First-principles data

We ran r2SCAN+rVV10//rev-vdW-DF2 on CH3C(CH)N* on the Si-terminated hexagonal MoSi2(10-11) surface (remark: the same calculation in rev-vdW-DF2 missed its lab check) and found that its formation energy (against CH4(g), NH3(g) and H2(g)) is 2.57 eV.
When NH2NH(ads) on Br-precovered Mo(110) with an Br areal density of 5.3 × 10^14 cm⁻² (1.12 nm² cell) is calculated with r2SCAN+rVV10//rev-vdW-DF2 (remark: the same calculation in rev-vdW-DF2 missed its lab check on clean surfaces; the layer rearranges into a higher form than its reference, and a lower one may exist), the formation energy (against NH3(g) and H2(g)) is 0.20 eV and the change in adsorption energy from the clean surface (positive if weaker) is 0.55 eV.
We ran r2SCAN+rVV10//rev-vdW-DF2 on SiI adsorbate on CoSi2(111), Si-terminated (remark: the same calculation in rev-vdW-DF2 missed its lab check) and found that its formation energy (against SiH4(g), HI(g) and H2(g)) is -1.84 eV.
We ran RPBE//rev-vdW-DF2 on CH2CHCCH2 on the (111) surface of rhodium (remark: the same calculation in rev-vdW-DF2 missed its lab check) and found that its formation energy (against CH4(g) and H2(g)) is 4.55 eV.
When an O vacancy near the interface of amorphous SiO2 on amorphous InGaZnO4 (model 2) (6.4 Å into the amorphous InGaZnO4 from interface 2, at a site bonded to 2 Ga + 1 In + 1 Zn, Fermi level at the VBM of amorphous InGaZnO4, against O2 molecules) is calculated with HSE06 (remark: one site in one model; not checked against measurements), the formation energy (charge 0) is 4.30 eV.
We ran optB88-vdW//rev-vdW-DF2 on NH2N on N-terminated ε-TaN(10-11) (remark: the same calculation in rev-vdW-DF2 missed its lab check) and found that its formation energy (against NH3(g) and H2(g)) is -0.59 eV.
We ran optB88-vdW//rev-vdW-DF2 on atomic Si adsorbed on Si-terminated HfSi(210) (axes b < c < a) (remark: the same calculation in rev-vdW-DF2 missed its lab check) and found that its formation energy (against SiH4(g) and H2(g)) is 0.05 eV.
We ran rev-vdW-DF2 on Al(CH3)Cl on the (0001) surface of ruthenium (remark: this method missed its lab check; some starts fell apart, so it may be short-lived) and found that its formation energy (against Al(s), CH4(g), HCl(g) and H2(g)) is -2.35 eV.
We ran r2SCAN+rVV10//rev-vdW-DF2 on the SiH3 adsorbate on (021)-oriented C49 TiSi2 terminated by its Si plane (lattice constants a < c < b) (remark: the same calculation in rev-vdW-DF2 missed its lab check) and found that its formation energy (against SiH4(g) and H2(g)) is -1.04 eV.
We ran DD-PBE0 on N on O's site in amorphous InGaZnO4 (cooled at 3 K/ps) (at an O site originally bonded to Ga at 1.85 Å, Zn at 1.97 Å, Zn at 2.14 Å, In at 2.21 Å, Fermi level at the conduction band minimum, against ½N2 and ½O2) (remark: a learned potential made the glass; not checked against measurements, and a related check on crystals missed; one site in one model) and found that its formation energy (charge -1) is 3.34 eV.
We ran r2SCAN+rVV10//rev-vdW-DF2 on cyclic C(CH3)(NCH3)N(CH3)SiH adsorbed on the Ir(111) surface (remark: the same calculation in rev-vdW-DF2 missed its lab check; a bond is so stretched that an adsorbate may be little more than its pieces; some starts fell apart, so it may be short-lived) and found that its formation energy (against CH4(g), NH3(g), SiH4(g) and H2(g)) is 1.99 eV.
When an O vacancy capturing one H in amorphous In-Ga-O (In:Ga = 2:1) (mean over sites, Fermi level at the conduction band minimum, against ½O2 and ½H2) is calculated with HSE06 (relaxed in HSE06) (remark: a learned potential made the glass; not checked against measurements; some of its traps are shallow in r2SCAN, and may ionise in a larger cell), the formation energy (charge -1) is 5.03 eV.